At the PBE+D3(BJ) level, Ca12Si3GeO4 [Pmm2] shows an alloy formation enthalpy from the Imma parent compounds Ca$_3$SiO and Ca$_3$GeO of 0.138 meV per atom.